cubic O₃Y₂ (space group Ia3̄, no. 206), Hf_Y–Al_Y complex, charge +1, on the Y site with 6 O at 2.25 to 2.33 Å and the Y site with 6 O at 2.28 Å, atom: Al with 4 O at 1.81 to 1.91 Å, part of the defect; HSE06 ΔSCF on r2SCAN geometries (remark: such values missed their lab check, which had only other elements); Al 2p XPS chemical shift vs. Al on the Y site (q = 0): 0.43 eV
CH₃ adsorbate on a C54-type TiSi₂(111) slab with Si termination and 1.7 preadsorbed C₆H₆ per nm², 1.82 nm² cell; RPBE//rev-vdW-DF2 (remark: the same calculation in rev-vdW-DF2 missed its lab check on clean surfaces); Ead (negative = bound): -1.73 eV
initially bare Co(0001), after adsorbing 6.3 Cl per nm², reaction HCl(g) → Cl(surface) + 1/2 H2(g), 0.63 nm² cell; RPBE//r2SCAN+rVV10 (remark: r2SCAN+rVV10 missed its lab check); mean energy of reaction for building up this coverage from zero: -0.94 eV
aqueous cleavage of the Si-Sb bond of SiF3-SbH2 (a cluster model of antimony-doped silicon) by water, 3 further explicit waters, in pure water, associative path; DLPNO-CCSD(T)/CBS//B3LYP-D4 plus ωB97M-V/SMD solvation (remark: this method missed its lab check); product-complex free energy at 25 °C, referenced to the free reactants: -57.1 kJ mol⁻¹
amorphous Ga-Zn oxide (Ga:Zn = 2:1), O atom (bonded to 3 Ga; 2.94 Å from the defect) at an O vacancy holding two H (charge +2; as one H on metal and a hydroxyl; the missing O was bonded to 2 Ga and 2 Zn; nearest metals Ga at 1.9 Å, Zn at 1.9 Å, Ga at 2.4 Å, Zn at 2.5 Å and Zn at 3.3 Å); LAK on r2SCAN geometries (remark: such values missed their lab check; a learned potential made the glass); ¹⁷O quadrupolar coupling constant C_Q: 5.73 MHz
corundum (Al₂O₃), Cl_O–C_O complex, charge 0, spin 1/2, about C1 symmetry, nucleus: Al with 5 O at 1.84 to 2.22 Å and 1 C at 1.97 Å, 1.97 Å from the atom with the most spin; r2SCAN on HSE06 geometries; ²⁷Al nuclear quadrupole coupling constant (NQCC): -12.0 MHz; N↑ − N↓ in the atom's Voronoi cell: 0.017 electrons
amorphous In-Ga oxide (In:Ga = 1:5), Ga atom (with a share of the trapped electrons; neighbours O at 1.89, 1.90 and 1.92 Å; nearest metal In at 2.66 Å; 1.52 Å from the defect) at an O vacancy (charge 0; the missing O was bonded to 1 In and 2 Ga; nearest metals Ga at 1.5 Å, In at 1.8 Å, Ga at 2.3 Å, Ga at 3.2 Å and Ga at 3.4 Å); LAK ΔSCF on r2SCAN geometries (remark: not checked against measurements; a learned potential made the glass); Ga 2p XPS binding energy shift vs. the mean over Ga atoms in the defect-free film: -0.40 eV
clean In₂O₃(111) surface of the bixbyite phase, ligand transfer O* + SiF4 → O-SiF3* + F*, which hands F to a top In atom (originally bonded to 5 O), 1.78 nm² cell; ωB97M-V//r2SCAN+rVV10 (remark: not checked against measurements; a higher saddle may lie on the way; the ligand ends on another atom; the saddle covers only a later part of the step; the saddle covers only part of the step); barrier height for the reverse reaction: 0.79 eV
wurtzite GaN (space group P6₃mc, no. 186), Mg_Ga–Ca_Ga complex, in its lowest form at each charge; HSE06 (remark: the pair may not be bound; not checked against measurements); lowest principal value of the force dipole tensor at defect charge q = -2, Fermi level at the top of the valence band (positive when it dilates the crystal): 16.8 eV; elastic dipole P_mid (intermediate eigenvalue, positive for outward expansion of the crystal), charge -2, EF = VBM: 18.8 eV; highest principal component of the elastic dipole tensor, P_max (charge state -2, Fermi level at the valence band maximum, positive for expansion of the host): 19.0 eV
GaInO₄Zn (space group P2/m, no. 10), Fᵢ–Fᵢ complex, with its cations ordered, net spin 1 μB at charge -1 and 0 μB at charge -2, in a metastable form at charge -2; HISS (remark: one charge is never the lowest (negative U); from an extrapolated curve; such barriers missed their lab check, and real ones can be far lower); classical barrier to hole trapping by the defect in charge state -2, from configuration-coordinate curves: 0.26 eV
aqueous conversion of [Ce(H2PO4)2(H2O)7]²⁺ (tricapped trigonal prismatic, singlet, ligand bound by 2 phosphoryl O, protonated at phosphoryl O ×4) to [Ce(H2PO4)(H3PO4)(OH)(H2O)5]²⁺ (dodecahedral, singlet, ligand bound by 2 phosphoryl O, protonated at phosphoryl O ×5), balanced by liquid water; ligand, in any protonation state: phosphate; LC-ωPBE-D3(BJ)/SMD//B3LYP-D4 with no outer waters (remark: not checked against measurements); Gibbs energy change under standard-state conditions at 25 °C: -15.6 kJ mol⁻¹
oxidation of the Si–Ge bond in the SiGe cluster model Si(OH)F₂-GeH₃ by HO₂⁻ in water, 3 further explicit waters, etchant at 1 mol/L, multistep oxidation; r2SCAN-D4/SMD//B3LYP-D4 (remark: this method missed its lab check); free energy of the pre-reaction complex with respect to the isolated reactants at 25 °C: -36.0 kJ mol⁻¹; G_rel of the intermediate (adduct, 25 °C, separated reactants as reference): -45.7 kJ mol⁻¹; Gibbs energy at 25 °C of the 2nd TS (forming bond Ge–O, breaking bonds Si–Ge and O–O, one hydrogen transfer) minus that of the separated reactants: -52.8 kJ mol⁻¹; product-complex free energy at 25 °C, referenced to the free reactants: -500.9 kJ mol⁻¹
reaction Ru(acac)3* → Ru(CH₃C(O)CHC(CH₂)O)(acac)2* + H* on Ru(0001) precovered with 5.0 CH₃ per nm², 1.59 nm² cell, acac: acetylacetonate; harmonic transition-state theory on r2SCAN+rVV10//rev-vdW-DF2 (remark: the same calculation in rev-vdW-DF2 missed its lab check on clean surfaces' barriers; may be too fast, as any rise to the separated fragments isn't counted); decadic logarithm of the forward rate coefficient in s⁻¹ at 200 °C: 12.2; decadic logarithm of the forward rate coefficient in s⁻¹ at 300 °C: 12.3; decadic logarithm of the forward rate coefficient in s⁻¹ at 400 °C: 12.5
clean AlN(101̄0), recoil ejection of Al from the surface, kick along the outward normal to the Al atom, which has 4 Al-N bonds to the surface and lies 0.76 Å below the highest atom, 0.93 nm² cell at 0 K; RPBE on r2SCAN geometries (remark: not checked against measurements); single-point removal energy of neutral Al with no geometry optimization: 12.57 eV
homogeneous gas-phase protolytic reaction between WF₆ and PH₃ producing W(PH₂)F₅ and HF; ωB97X-D3(BJ); distance between the W and F atoms of the reacting bond in the first reactant: 1.84 angstrom; W–F Mayer bond order in the first reactant (reacting bond): 1.09; Hirshfeld charge of W in the first reactant: 0.99 e; r(H-P) for the reacting bond of reactant 2: 1.42 angstrom; Mayer's bond order for the reacting hydrogen-phosphorus bond in the second-listed reactant: 0.98
amorphous In-Ga-Zn-O (In:Ga:Zn = 1:1:4), O atom (bonded to 1 In and 3 Zn; 2.84 Å from the defect) at an O vacancy with one H 4.2 Å away (charge -1; as H on metal; the missing O was bonded to 1 In and 3 Zn; the metals nearest to the vacant site are Ga at 1.5 Å, In at 1.8 Å, Zn at 2.5 Å, Zn at 2.6 Å and Zn at 3.3 Å); LAK on r2SCAN geometries (remark: such values missed their lab check; a learned potential made the glass; metals trap two of the electrons, and in HSE06 such forms are almost never as stable as charge +1); ¹⁷O quadrupolar coupling constant C_Q: -1.58 MHz